Computed values

| compound | symmetry | case | measured | functional | remark | specific surface energy [J m-2] |
|---|---|---|---|---|---|---|
| GaAl<sub>4</sub>N<sub>5</sub>(100) surface | C2/m | film thickness 12.6 Å | - | SevenNet-0 (machine-learned potential) | - | 3.59 |
| Ba2PCl | R-3m | (11-20) surface, 4.6 Å film | - | SevenNet-l3i5+D3(BJ) (machine-learned potential) | - | 0.55 |
| low quartz (SiO<sub>2</sub>) | - | (0001) surface, film thickness 9.1 Å | SiO2 (quartz, P3121): mean surface energy = 0.78 J/m² (powder) | PBEsol+D3 | doubtful: it includes the strain energy of another functional's geometry | 2.41 |
| FeB-type HfSi(100) surface | - | film thickness 13.8 Å | - | r2SCAN | doubtful: it includes the strain energy of another functional's geometry | 2.58 |
| TaNbC<sub>2</sub>(11-20) surface | P-6m2 | film thickness 5.6 Å | - | r2SCAN | - | 2.24 |
| InSb(010) surface | Pmmn | film thickness 6.0 Å | - | PBE | - | 0.14 |
| LiZnP(110) surface | F-43m | film thickness 10.2 Å | - | PET-OMAD-S (machine-learned potential) | - | 0.71 |
| ScNbC2 | R-3m | (11-20) surface, 6.4 Å film | - | r2SCAN | - | 2.93 |
| α-Ti | P63/mmc | (11-20) surface, 10.3 Å film | Ti (P63/mmc): mean surface energy = 1.7 J/m² | PBE | - | 1.89 |
| GaAlB<sub>2</sub>N<sub>4</sub>(010) surface | Cm | film thickness 7.1 Å | - | PBEsol | - | 1.39 |
| AlSb(100) surface | I-4m2 | film thickness 16.3 Å | - | PBEsol | - | 0.53 |
| TiO<sub>2</sub>(B) | C2/m | (100) surface, film thickness 17.6 Å | TiO2 (rutile, P42/mnm): mean surface energy = 2.2 J/m² (calorimetry) | SevenNet-0+D3(BJ) (machine-learned potential) | - | 0.99 |